With SevenNet-l3i5 (machine-learned potential), we obtain for Y2Sc3GaN6 [P3m1, No. 156] a bulk modulus of 181 GPa.